DFT-HSE06 predicts that LiTiO(AsO<sub>4</sub>) (lithium titanyl arsenate) (space group Aem2, No. 39) has a calculated least direct gap of 5.76 eV.